Relaxed structures from a DFT study of an ordered monolayer of the silanetriol C6H7F9O3Si (O-H* + R-Si(OH)3 → O-Si(OH)2R* + H2O, R = 1H,1H,2H,2H-perfluorohexyl) on hydroxylated α-Al2O3(0001), with 15.3 bridging OH per nm²

They can include metastable forms, forms that only their symmetry keeps from distorting, and reference structures, such as a clean host or a free molecule. Many lattices were held, and may come from another functional. Learned potentials proposed many of the starting structures, and made any amorphous part.

A slab (21 Al, 12 C, 18 F, 19 H, 40 O and 2 Si atoms), relaxed in rev-vdW-DF2 with the first 15 atoms held:
112
Lattice="1.7966 12.4468 0 -4.4914 1.5559 0 0 0 36" pbc="T T F"
Al -4.49 1.556 1
Al -0.897 4.668 1
Al -1.796 9.335 1
O -1.574 0.59 1.137
O -3.192 2.625 1.137
O -0.621 3.009 1.137
O -2.472 5.258 1.137
O 0.401 5.737 1.137
O -1.519 7.677 1.137
O 1.121 8.369 1.137
O -0.498 10.404 1.137
O -2.417 12.344 1.137
Al -3.592 4.149 2.002
Al 0.001 7.261 2.002
Al -0.897 11.929 2.002
Al -1.796 2.078 2.298
Al -2.695 6.742 2.302
Al 0.898 9.852 2.299
O -0.213 1.627 3.3
O -2.192 3.671 3.297
O -3.879 5.599 3.308
O -1.121 6.296 3.3
O -3.091 8.338 3.301
O -0.281 8.713 3.299
O -2.011 10.956 3.305
O 0.499 11.443 3.291
O -1.179 13.384 3.29
Al -0.904 4.676 4.191
Al -1.794 9.333 4.186
Al -2.693 13.999 4.163
Al -3.599 4.157 4.643
Al 0.003 7.264 4.643
Al -0.894 11.924 4.637
O -1.372 0.492 5.46
O -3.36 2.537 5.519
O -0.649 3.226 5.535
O -2.284 5.132 5.513
O 0.213 5.624 5.483
O -1.511 7.909 5.517
O -3.197 9.824 5.524
O -0.676 10.28 5.517
O -2.417 12.575 5.48
Al -1.788 2.046 6.424
Al -2.695 6.743 6.422
Al 0.91 9.876 6.45
Al -0.004 0.029 6.75
Al -0.918 4.674 6.81
Al -1.798 9.352 6.79
O -2.942 1.082 7.555
H 0.272 2.276 7.613
O -3.835 5.77 7.56
H -0.49 6.8 7.644
O -2.997 8.251 7.618
O -2.196 10.92 7.635
O 0.637 11.38 7.57
H -1.461 11.579 7.608
O -0.406 1.56 7.658
O -1.299 6.236 7.652
O -0.308 8.945 7.843
O -1.974 3.584 7.917
H -2.742 1.163 8.497
H -3.526 5.748 8.497
H -2.758 7.976 8.52
H 0.493 11.255 8.531
Si -2.255 3.69 9.52
Si -0.087 8.931 9.473
H -2.332 10.525 9.677
H -4.175 2.147 9.777
O -2.967 5.107 9.937
O -0.364 10.542 9.92
H -2.219 7.726 10.121
O -3.111 10.076 10.08
H -2.647 1.306 10.188
H -3.933 5.12 10.239
C -3.207 2.255 10.293
H -0.77 6.736 10.257
C -1.171 7.746 10.442
O -0.884 3.787 10.505
H -0.058 10.813 10.806
H -0.964 4.538 11.129
C -3.427 2.466 11.803
F 0.642 12.497 11.792
C -1.151 8.073 11.943
H -3.873 3.45 12.023
F -2.198 12.591 11.981
H -1.554 9.084 12.124
F -3.313 7.106 12.245
C -2.578 13.866 12.349
H -2.478 2.4 12.356
H -0.131 8.029 12.358
F -1.552 5.805 12.616
C -2.016 7.112 12.731
F -0.38 11.215 13.902
C 1.729 12.338 13.896
F -0.619 1.107 14.212
C -2.105 7.45 14.25
F -2.674 8.695 14.349
F 1.427 9.988 14.257
F -3.324 1.379 14.48
C 0.846 11.198 14.507
F 0.271 4.899 14.725
F -0.835 7.528 14.755
F -2.426 5.198 15.027
C -2.924 6.465 15.148
C 0.618 11.27 16.054
F -0.266 10.305 16.4
F 0.123 12.467 16.431
C -2.924 6.805 16.676
F -2.714 12.606 16.711
F -3.308 8.08 16.899
F -1.695 6.621 17.206
F -3.791 5.973 17.299

A slab (21 Al, 12 C, 18 F, 19 H, 40 O and 2 Si atoms), relaxed in rev-vdW-DF2 with the first 15 atoms held:
112
Lattice="1.7966 12.4468 0 -4.4914 1.5559 0 0 0 36" pbc="T T F"
Al -4.49 1.556 1
Al -0.897 4.668 1
Al -1.796 9.335 1
O -1.574 0.59 1.137
O -3.192 2.625 1.137
O -0.621 3.009 1.137
O -2.472 5.258 1.137
O 0.401 5.737 1.137
O -1.519 7.677 1.137
O 1.121 8.369 1.137
O -0.498 10.404 1.137
O -2.417 12.344 1.137
Al -3.592 4.149 2.002
Al 0.001 7.261 2.002
Al -0.897 11.929 2.002
Al -1.797 2.075 2.301
Al -2.695 6.741 2.3
Al 0.9 9.856 2.298
O -0.224 1.629 3.3
O -2.194 3.672 3.301
O -3.875 5.602 3.302
O -1.113 6.287 3.305
O -3.094 8.332 3.294
O -0.278 8.714 3.291
O -2.01 10.96 3.302
O 0.503 11.45 3.294
O -1.184 13.378 3.304
Al -0.004 0.008 4.183
Al -0.899 4.666 4.186
Al -1.79 9.329 4.167
Al -3.595 4.153 4.645
Al 0.007 7.257 4.638
Al -0.906 11.931 4.642
O -3.384 2.516 5.483
O -0.619 3.242 5.523
O -2.304 5.157 5.528
O 0.224 5.617 5.524
O -1.516 7.903 5.476
O -3.167 9.819 5.477
O -0.658 10.31 5.513
O -2.447 12.562 5.521
O 0.402 12.915 5.513
Al -1.801 2.075 6.44
Al 0.916 9.831 6.438
Al -2.683 6.769 6.453
Al -0.909 4.685 6.786
Al -1.797 9.359 6.752
Al 1.763 12.453 6.784
O -2.944 1.091 7.56
O -2.098 3.579 7.632
O -1.304 6.246 7.634
H -0.541 6.875 7.627
O -2.948 8.268 7.621
O -0.248 8.86 7.559
O -2.168 10.901 7.648
H -1.445 11.575 7.631
O -0.407 1.557 7.663
H -4.091 3.679 7.67
O 0.572 4.296 7.857
O 0.707 11.349 7.896
H -2.961 1.296 8.52
H -1.846 3.34 8.541
H -2.7 7.981 8.53
H -0.064 8.895 8.508
Si 0.551 4.353 9.501
Si 0.976 11.229 9.512
H -1.234 5.776 9.814
H -3.025 10.369 9.824
H -3.048 3.618 10.019
O -2.695 6.954 9.971
O -2.118 13.484 9.995
O -0.842 4.935 10.148
H -0.293 2.199 10.244
H -0.255 9.158 10.199
H -1.329 12.887 10.22
C 0.783 9.527 10.312
C -3.827 4.277 10.413
O -0.082 12.153 10.451
H -2.806 7.377 10.844
H 0.434 12.694 11.085
C 1.058 9.584 11.827
C -3.594 4.497 11.916
F -2.213 9.101 11.941
F 0.068 7.403 11.98
H -2.648 5.039 12.087
H -2.471 11.63 12.056
F -2.45 2.416 12.15
H 0.27 10.146 12.349
H 0.08 3.522 12.373
C 1.127 8.188 12.406
F -0.149 0.874 12.545
C -3.478 3.187 12.665
F -2.784 7.335 13.845
C 1.154 8.113 13.961
C -3.192 3.355 14.189
F -1.979 3.985 14.299
F -0.353 6.328 14.433
F 0.148 8.903 14.442
F -2.15 10.197 14.393
F -2.158 1.238 14.566
C 0.958 6.677 14.558
F 0.349 2.624 14.728
F -2.537 13.82 14.937
C -3.149 2.046 15.045
C -3.155 8.07 16.066
F -1.826 8.178 16.249
F -3.55 6.844 16.478
C -2.894 2.259 16.575
F -1.792 3.006 16.796
F 0.717 7.451 16.817
F -2.722 1.047 17.152
F -3.954 2.865 17.153

A slab (21 Al, 12 C, 18 F, 19 H, 40 O and 2 Si atoms), relaxed in rev-vdW-DF2 with the first 15 atoms held:
112
Lattice="1.7966 12.4468 0 -4.4914 1.5559 0 0 0 36" pbc="T T F"
Al -4.49 1.556 1
Al -0.897 4.668 1
Al -1.796 9.335 1
O -1.574 0.59 1.137
O -3.192 2.625 1.137
O -0.621 3.009 1.137
O -2.472 5.258 1.137
O 0.401 5.737 1.137
O -1.519 7.677 1.137
O 1.121 8.369 1.137
O -0.498 10.404 1.137
O -2.417 12.344 1.137
Al -3.592 4.149 2.002
Al 0.001 7.261 2.002
Al -0.897 11.929 2.002
Al -1.796 2.076 2.3
Al -2.694 6.741 2.3
Al 0.899 9.856 2.298
O -0.223 1.629 3.3
O -2.193 3.672 3.302
O -3.875 5.601 3.303
O -1.114 6.288 3.306
O -3.093 8.331 3.295
O -0.28 8.714 3.291
O -2.008 10.961 3.3
O 0.504 11.449 3.295
O -1.183 13.378 3.303
Al -0.002 0.007 4.178
Al -0.898 4.667 4.187
Al -1.792 9.33 4.169
Al -3.593 4.155 4.645
Al 0.007 7.258 4.64
Al -0.905 11.928 4.64
O -3.382 2.515 5.482
O -0.62 3.239 5.524
O -2.303 5.156 5.532
O 0.221 5.611 5.519
O -1.516 7.903 5.485
O -3.166 9.827 5.468
O -0.657 10.308 5.513
O -2.441 12.563 5.523
O 0.4 12.915 5.511
Al -1.802 2.073 6.438
Al 0.918 9.83 6.44
Al -2.688 6.765 6.457
Al -0.901 4.678 6.79
Al -1.792 9.36 6.755
Al 1.765 12.45 6.773
O -2.949 1.093 7.578
O -0.407 1.551 7.647
O -2.1 3.58 7.635
O -1.288 6.255 7.633
H -0.548 6.911 7.602
O -2.952 8.267 7.58
O -0.244 8.858 7.572
O -2.17 10.897 7.649
H -1.453 11.575 7.644
H -4.099 3.684 7.65
O 0.575 4.279 7.851
O 0.703 11.348 7.87
H -2.946 1.376 8.514
H -3.083 8.153 8.545
H -0.078 8.938 8.522
H -1.903 3.377 8.566
H -1.504 5.848 9.417
Si -3.703 5.819 9.489
Si 0.894 11.302 9.497
H -0.544 2.216 9.866
O 0.55 5.874 9.924
H -2.922 10.489 9.879
O -2.195 5.414 9.979
O -2.275 13.683 10.045
H -0.172 9.159 10.249
H -1.492 13.063 10.183
C 0.836 9.61 10.343
O -0.296 12.155 10.323
C -0.303 3.1 10.481
H -1.237 3.638 10.701
H 0.611 6.113 10.867
H 0.133 12.665 11.045
H -3.52 3.283 11.606
C 0.375 2.633 11.789
C 1.114 9.756 11.85
F -2.189 9.252 11.984
H -2.434 11.851 12.037
H -3.437 4.942 12.219
F -1.651 1.48 12.348
F 0.116 7.622 12.319
H 0.309 10.315 12.352
C -3.248 9.965 12.528
C -0.652 2.33 12.855
F -1.3 3.483 13.241
F -3.938 2.049 13.715
C -0.089 1.635 14.13
C -3.006 10.06 14.067
F -2.481 7.737 14.239
F -1.734 10.538 14.247
F 0.619 9.424 14.587
F -3.675 4.048 14.691
F -0.179 12.744 14.694
F -0.002 6.834 14.9
C -3.174 8.732 14.873
C -1.105 1.205 15.231
F -1.79 2.306 15.652
F -2.572 13.381 16.209
C -2.688 8.783 16.36
F -1.356 8.963 16.439
C -0.513 0.531 16.513
F -3.001 7.608 16.953
F -3.298 9.785 17.03
F -4.151 2.912 17.155
F 0.255 12.69 17.344

A slab (14 Al, 6 C, 9 F, 11 H, 26 O and 1 Si atoms), relaxed in rev-vdW-DF2 with the first 10 atoms held:
67
Lattice="2.6948 7.7793 0 -4.4914 1.5559 0 0 0 36" pbc="T T F"
Al -4.49 1.556 1
Al -0.897 4.668 1
O -1.574 0.59 1.137
O -3.192 2.625 1.137
O -0.621 3.009 1.137
O -2.472 5.258 1.137
O 0.401 5.737 1.137
O -1.519 7.677 1.137
Al -3.592 4.149 2.002
Al 0.001 7.261 2.002
Al -1.796 2.074 2.299
Al 1.797 5.187 2.3
O -0.217 1.626 3.298
O -2.193 3.669 3.302
O 0.616 4.045 3.299
O -1.114 6.287 3.305
O 1.397 6.778 3.297
O -0.283 8.714 3.29
Al -4.489 1.555 4.176
Al -0.897 4.666 4.18
Al 0.897 2.596 4.642
Al 0 7.26 4.642
O -1.392 0.489 5.488
O -3.379 2.519 5.5
O -0.618 3.236 5.52
O -2.302 5.155 5.521
O 0.224 5.612 5.517
O -1.52 7.903 5.49
Al -1.804 2.071 6.439
Al -2.683 6.761 6.454
Al -0.03 0.021 6.769
Al -0.905 4.683 6.771
O -2.974 1.095 7.62
H 0.363 2.154 7.647
O -2.096 3.58 7.624
O -1.302 6.233 7.636
O 1.519 6.689 7.618
O -0.423 1.56 7.671
H -0.55 6.876 7.653
O 0.572 4.26 7.837
H -1.83 3.39 8.542
H 1.761 6.428 8.535
H -2.815 1.252 8.564
Si 0.551 4.291 9.48
H -3.451 3.426 9.675
H -1.235 5.69 9.714
O 1.78 5.343 9.936
O -0.857 4.861 10.1
C 0.767 2.655 10.392
H -1.278 1.871 10.613
H 1.769 5.636 10.866
H -2.851 4.353 11.045
F -4.096 1.47 11.072
C -0.411 2.148 11.235
C 0.035 0.904 11.984
H -0.751 2.896 11.967
F 0.559 7.765 12.205
F -3.336 2.732 12.747
F -2.166 7.314 12.773
C 1.679 8.057 12.947
C 2.077 6.748 13.701
F -1.322 1.216 13.891
F -0.111 5.8 14.031
F -1.288 8.526 14.427
C 1.022 6.141 14.685
F 1.553 5.019 15.226
F 0.726 6.999 15.681

A slab (14 Al, 6 C, 9 F, 11 H, 26 O and 1 Si atoms), relaxed in rev-vdW-DF2 with the first 10 atoms held:
67
Lattice="2.6948 7.7793 0 -4.4914 1.5559 0 0 0 36" pbc="T T F"
Al -4.49 1.556 1
Al -0.897 4.668 1
O -1.574 0.59 1.137
O -3.192 2.625 1.137
O -0.621 3.009 1.137
O -2.472 5.258 1.137
O 0.401 5.737 1.137
O -1.519 7.677 1.137
Al -3.592 4.149 2.002
Al 0.001 7.261 2.002
Al -1.796 2.074 2.299
Al 1.797 5.187 2.3
O -0.215 1.627 3.297
O -2.192 3.669 3.303
O 0.616 4.045 3.3
O -1.115 6.288 3.305
O 1.397 6.777 3.298
O -0.284 8.713 3.29
Al -4.49 1.557 4.176
Al -0.897 4.666 4.181
Al 0.898 2.594 4.642
Al 0.001 7.262 4.641
O -1.385 0.496 5.477
O -3.376 2.515 5.5
O -0.616 3.234 5.523
O -2.302 5.157 5.52
O 0.217 5.608 5.514
O -1.521 7.901 5.496
Al -1.796 2.067 6.437
Al 1.8 5.203 6.449
Al -0.018 0.021 6.772
Al -0.906 4.678 6.775
O -2.961 1.084 7.62
O -2.111 3.58 7.608
O -1.304 6.241 7.637
O 1.519 6.69 7.572
H -0.576 6.912 7.632
O -0.417 1.551 7.682
H 0.368 2.148 7.663
O 0.56 4.249 7.841
H -1.899 3.405 8.54
H 1.375 6.593 8.537
H -2.771 1.224 8.562
H -1.533 5.795 9.41
Si 0.768 4.246 9.474
O 0.508 5.856 9.88
O -2.228 5.362 9.973
H -1.313 2.971 10.094
H -4.052 2.706 10.238
C -0.339 3.174 10.556
H 0.518 6.093 10.824
C 0.246 1.849 11.069
F -1.941 0.96 11.261
H -0.579 3.82 11.419
H -3.308 3.558 11.625
F -1.862 8.308 11.639
C -0.776 1.206 11.987
C 2.323 7.634 12.648
F 0.125 6.707 12.802
F -1.106 2.068 13.014
F -2.626 6.194 13.197
F -3.754 1.628 13.414
C 1.256 6.941 13.557
C 1.629 5.551 14.17
F 0.946 7.762 14.593
F 0.578 5.122 14.907
F -1.784 7.196 14.973

A slab (14 Al, 6 C, 9 F, 11 H, 26 O and 1 Si atoms), relaxed in rev-vdW-DF2 with the first 10 atoms held:
67
Lattice="2.6948 7.7793 0 -4.4914 1.5559 0 0 0 36" pbc="T T F"
Al -4.49 1.556 1
Al -0.897 4.668 1
O -1.574 0.59 1.137
O -3.192 2.625 1.137
O -0.621 3.009 1.137
O -2.472 5.258 1.137
O 0.401 5.737 1.137
O -1.519 7.677 1.137
Al -3.592 4.149 2.002
Al 0.001 7.261 2.002
Al -1.796 2.076 2.301
Al 1.797 5.187 2.3
O -0.215 1.625 3.307
O -2.193 3.669 3.296
O 0.614 4.042 3.304
O -1.117 6.292 3.298
O 1.401 6.78 3.292
O -0.279 8.716 3.297
Al -0.903 4.67 4.181
Al -1.793 9.333 4.179
Al 0.893 2.598 4.645
Al 0.006 7.26 4.636
O -3.358 2.531 5.52
O -0.647 3.229 5.525
O -2.283 5.144 5.505
O 0.224 5.625 5.493
O -1.513 7.909 5.492
O 1.317 8.253 5.497
Al -1.79 2.051 6.446
Al -2.68 6.756 6.427
Al 0.003 0.017 6.781
Al -0.913 4.689 6.781
O -2.941 1.119 7.625
O -0.385 1.574 7.638
H 0.324 2.253 7.559
O 0.659 4.206 7.565
O -1.29 6.252 7.631
O 1.54 6.692 7.663
H -0.519 6.868 7.668
O -1.976 3.62 7.864
H 0.81 4.137 8.523
H 1.861 6.402 8.536
H -2.682 1.255 8.559
Si -2.148 3.708 9.49
H -0.158 5.163 9.686
H 0.052 2.08 9.759
O 0.843 2.613 10.012
O -1.903 2.14 10.056
H -1.648 5.973 10.053
C -1.084 5.05 10.26
H -2.253 1.927 10.941
F 1.364 6.089 11.367
F -0.413 7.38 11.637
C -0.735 5.009 11.749
H -0.181 4.094 12.015
C 0.164 6.197 12.061
H -1.63 5.076 12.389
F -1.775 0.963 13.434
F -1.817 8.956 13.424
C 0.528 6.36 13.565
F 1.175 5.215 13.956
C 1.432 7.58 13.951
F -0.632 6.456 14.287
C 1.599 7.82 15.488
F -0.143 0.986 15.671
F 0.448 8.264 16.036
F 1.981 6.691 16.122
